First-principles data

| formula | system | method | remark | result |
|---|---|---|---|---|
| Si on Hf's site near the interface of HfO2 on Si(001) | 3.6 Å into the amorphous HfO2 from interface 1, the upper (001) face of Si against HfO2, at a site bonded to 8 O, Fermi level at the VBM of Si, against Si and hcp Hf | r²SCAN | one site in one model; includes a wider rearrangement of the stack; not converged with the cell's size; not checked against measurements | E_f (q = 0) 1.62 eV |
| cyclo[CCCCHCHCH] adsorbed on Rh(100) | - | rev-vdW-DF2 | this method missed its lab check | formation energy (reference species: CH4(g), H2(g)) 7.05 eV |
| O-site N near the a-Al2O3/a-In3GaZn2O8 interface | 2.4 Å into the amorphous In3GaZn2O8 from interface 1, at a site bonded to 2 Ga + 1 Zn, Fermi level at the VBM of amorphous In3GaZn2O8, against N2 molecules and O2 molecules | HSE06 | one site in one model; not checked against measurements | E_f (q = 0) 4.59 eV; E_f (q = -1) 6.73 eV |
| O vacancy close to the GaAs(110)/HfO2 interface | 4.2 Å into the amorphous HfO2 from interface 1, the upper (110) face of GaAs against HfO2, at a site bonded to 4 Hf, Fermi level at the VBM of GaAs, against O2 molecules | HSE06 | one site in one model; not checked against measurements | E_f (q = -2) 9.45 eV |
| CH3C(O)CC(CH3)O adsorbed on the Co/Si termination of CoSi2(110) | - | r²SCAN+rVV10//rev-vdW-DF2 | the same calculation in rev-vdW-DF2 missed its lab check; the surface itself rearranges | E_form (ref. CH4(g), H2O(g), H2(g)) 4.54 eV |
| substitutional N at the O site in amorphous InGaZnO4 | n-type limit (EF at the CBM), ½N2 and ½O2 reservoirs, O site with pre-defect bonds Ga–O 1.88 and 1.96 Å, Zn–O 2.08 Å, In–O 2.28 Å | HISS | a learned potential made the glass; not checked against measurements, and a related check on crystals missed; one site in one model; includes a lasting rearrangement of the glass | E_f (q = +1) 5.83 eV |
| Ir(C2H4)(acac) on Ir(100) | acac: acetylacetonate | RPBE//rev-vdW-DF2 | the same calculation in rev-vdW-DF2 missed its lab check | formation energy referenced to solid Ir and gas-phase CH4, H2O and H2 8.11 eV |
| BH2 on acac-precovered Ru(10-15) (1.8 acac/nm²) | 1.69 nm² cell, acac: acetylacetonate | r²SCAN+rVV10//rev-vdW-DF2 | the same calculation in rev-vdW-DF2 missed its lab check on clean surfaces | formation energy (reference species: BH3(g), H2(g)) -3.34 eV |
| chlorine substituting for oxygen in amorphous gallium zinc oxide with Ga:Zn = 1:1 | for EF at the conduction band minimum and ½Cl2 and ½O2 reservoirs, at the oxygen site formerly bound to gallium at 1.86 and 1.87 Å and zinc at 1.93 Å | HSE06 (relaxed in HSE06) | a learned potential made the glass; not checked against measurements; one site in one model | E_f (q = +1) 1.89 eV |
| SiH2CH3 adsorbed on Co/Si-terminated CoSi(100) precovered with 20.5 Co per nm² | 1.17 nm² cell | rev-vdW-DF2 | this method missed its lab check on clean surfaces; an adsorbed state may be short-lived | E_form (ref. CH4(g), SiH4(g), H2(g)) -2.00 eV; ΔE_ads relative to the clean surface (positive = weaker adsorption) -0.98 eV |
| near-interface H_i at the GaN(0001)/HfO2 interface | 2.4 Å into the GaN from interface 2, the N face, (000-1), of GaN against HfO2, bonded to 1 N at charge +1, bonded to 3 Ga at charge -1, Fermi level at the VBM of GaN, against H2 molecules | r²SCAN | one site in one model; not checked against measurements | E_f (q = 0) 2.75 eV; E_f (q = -1) 3.70 eV |
| Cu(cyclo[CCHCHCHCH]) adsorbed on Al/Cu-terminated θ-CuAl2(101) | - | r²SCAN+rVV10//rev-vdW-DF2 | the same calculation in rev-vdW-DF2 missed its lab check | reaction energy of formation from solid copper, gaseous CH4 and gaseous H2 6.54 eV |
| near-interfacial H_i defect in the SiO2-on-Si(001) structure (model #2) | 1.3 Å inside the Si at interface 1, bonds to 2 Si in the +1 charge state and to 1 Si in the -1 charge state, Fermi level at Si VBM, against molecular H2 | HSE06 | one site in one model; not checked against measurements | E_f (q = +1) 0.27 eV; E_f (q = 0) 0.82 eV; E_f (q = -1) 1.71 eV |
| O vacancy in amorphous In-Ga-Sn-Zn oxide (In:Ga:Sn:Zn = 2:1:1:2) | site mean, EF set to the CBM, μ = ½E(O2) | r²SCAN | a learned potential made the glass; not checked against measurements; some of its traps are shallow in r2SCAN, and may ionise in a larger cell | E_f (q = 0) 3.68 eV |
| surface-bound CH3CH(CH3)NCHCH on aluminum-terminated NiAl(100) | - | rev-vdW-DF2 | this method missed its lab check | E_form (ref. CH4(g), NH3(g), H2(g)) 2.48 eV |
| H* on EtCp-precovered Mo(110) (2.3 EtCp/nm²) | supercell area of 1.75 nm² | r²SCAN+rVV10//rev-vdW-DF2 | the same calculation in rev-vdW-DF2 missed its lab check on clean surfaces | formation energy referenced to gas-phase H2 -0.87 eV |
| AlH(dmap) adsorbed on Al-terminated Ni2Al3(10-11) | dmap: 1-dimethylamino-2-propoxide | r²SCAN+rVV10//rev-vdW-DF2 | the same calculation in rev-vdW-DF2 missed its lab check | formation energy (reference states: Al(s), CH4(g), H2O(g), NH3(g), H2(g)) 2.11 eV |
| an N vacancy near the interface of Si3N4 on the polar faces of GaN | 0.8 Å into the GaN from interface 2, the N face, (000-1), of GaN against Si3N4, at a site bonded to 3 Ga + 1 Si, Fermi level at the VBM of GaN, against N2 molecules | HISS | one site in one model; not checked against measurements | E_f (q = +1) 1.72 eV; E_f (q = 0) 4.84 eV |
| O vacancy close to the Si(001)/HfSiO4 interface | 2.7 Å into the amorphous HfSiO4 from interface 1, the upper (001) face of Si against HfSiO4, at a site bonded to 2 Hf + 1 Si, Fermi level at the VBM of Si, against O2 molecules | r²SCAN | one site in one model; includes a wider rearrangement of the stack; not checked against measurements | E_f (q = +1) 6.40 eV |
| Cu(C2H4) adsorbate on Al/Cu-terminated η2-CuAl(001) slab (axes b < c < a) | - | rev-vdW-DF2 | this method missed its lab check | reaction energy of formation from solid copper, gaseous CH4 and gaseous H2 1.70 eV |
| interstitial O near the Si4O5N2/Si(001) interface | 5.4 Å into the Si from interface 1, bonded to 2 Si at charge 0, Fermi level at the VBM of Si, against O2 molecules | r²SCAN | one site in one model; not checked against measurements | E_f (q = 0) -3.08 eV |
| N on O's site near the interface of amorphous HfO2 on amorphous SiO2 | 1.3 Å into the amorphous HfO2 from interface 1, at a site bonded to 3 Hf, Fermi level at the VBM of amorphous HfO2, against N2 molecules and O2 molecules | HISS | one site in one model; includes a wider rearrangement of the stack; not checked against measurements | E_f (q = +2) -0.01 eV |
| single Si vacancy in the near-interface region of Si3N4 on (001)-oriented Si | in Si, 3.8 Å from interface 1, site coordinated by 4 Si, EF at the Si VBM, chemical potential referenced to Si | r²SCAN | one site in one model; the defect moves or rebonds away from this site; includes a wider rearrangement of the stack; not converged with the cell's size; not checked against measurements | E_f (q = -2) 4.11 eV |
| SiH3SiH2 adsorbed on Ni/Si-terminated NiSi(010) (axes b < a < c) | - | optB88-vdW//rev-vdW-DF2 | the same calculation in rev-vdW-DF2 missed its lab check | formation energy (reference species: SiH4(g), H2(g)) -1.37 eV |